{"formula": "transition state in the aqueous cleavage of the Ge-H bond of Ge(GeH3)(SiH3)2-H (a cluster model of SiGe) by HF2⁻", "case": "3 further explicit waters, etchant at 1 mol/L, direct path with no adduct; at this point: Ge-F forms, Ge-H breaks and H transfer", "xc": "B3LYP-D4/C-PCM", "length of the Ge–H bond to the leaving group [Å]": 1.939, "imag. freq. (abs. value) [cm-1]": 334, "germanium–fluorine separation along the forming bond [Å]": 2.016, "attack angle relative to the bond to the leaving group [°]": 178}